Computed values

Crystal & System & Functional & Remark & Result \\
\hline
polar o-phase ZrO2 (Pca2_1) doped with Al on 6.25% of cation sites, with 1.56% of the O sites vacant for charge compensation and a further 1.56% vacant uncompensated & stress-free, one quasi-random Zr30Al2O62 cell, single domain, axis 1 the long one and 3 along the polarization as counted from fluorite & r²SCAN+rVV10 & - & clamped-ion contribution to the piezoelectric constant e33 0.58 C/m²; e33, ionic part -2.30 C/m²; clamped-ion component C33 of the elastic tensor 426 GPa \\
bare amorphous InGaZnO4 & surface O atom (bonded to 2 Zn, and to Cl of the adsorbate; 0.9 Å below the adsorbate-free surface's top heavy atom) beside reacted Cl2 (split into Cl (on Zn) and Cl (on O and Zn)), coverage 0.86 per nm² & r²SCAN on r²SCAN+rVV10 geometries & one small patch, and a learned potential made the glass; other products may be lower & ground-state QTAIM charge of O -0.84 e \\
vacuum-separated HfO2 (111) slab containing 5 cation planes and constructed from the non-centrosymmetric orthorhombic structure (space group Pca2_1) & polar axis c, at -3% biaxial strain, bare, faces named by its polarization as cut & one-shot HSE06 on r²SCAN+rVV10 orbitals and geometries & not checked against measurements & E_rel of the parent bulk at equal strain (ref. unstrained bulk m-phase, P21/c) 164.1 meV per cation \\
α-cristobalite SiO2(101) surface with 4.9 single silanol groups per nm² & surface O atom (bonded to Si, and to S of the adsorbate; 1.2 Å below the adsorbate-free surface's top heavy atom) beside adsorbed atomic S, coverage 0.61 per nm² & r²SCAN on r²SCAN+rVV10 geometries & at best metastable, as a reacted form is lower; a bond of the surface opens & ground-state QTAIM charge of O -1.37 e; Bader charge of O with the core hole (hole charge included) -0.80 e \\
sphalerite-type GaN with Gd occupying 16.7% of the cation sublattice & stress-free, one quasi-random Ga40Gd8N48 cell & PBEsol & the same calculation in HSE06 missed its lab check; 4f levels left out & calculated E_g (counting any defect levels) 1.71 eV \\
clean (110)-oriented RuAl surface & surface Ru atom (bonded to 6 Al and 4 Ru, and to C and O of the adsorbate; 0.1 Å above the adsorbate-free surface's top heavy atom) beside intact adsorbed HCHO, coverage 1.00 per nm² & PBEsol ΔSCF on r²SCAN+rVV10 geometries & its lab check passed, but had no case like this; its calibration, in a metal, may not carry over & BE(Ru 3d5/2) relative to the Fermi edge with single-line experimental calibration 278.98 eV \\
gas-phase dissociative ionization e⁻ + HfF4(PMe3) → HfF3(PMe3) + F⁺ + 2 e⁻ & - & PBE0-D3(BJ)//ωB97X-D3(BJ) & not checked against measurements & 0 K thermochemical threshold energy 24.21 eV \\
C2H4* on Ni(111) & - & detailed balance with unit sticking on rev-vdW-DF2 & this method missed its lab check on binding energies & log10 of the rate constant for desorption in s⁻¹ at 200 °C 5.0; log10 of the rate constant for desorption in s⁻¹ at 300 °C 7.0; log10 of the rate constant for desorption in s⁻¹ at 400 °C 8.3 \\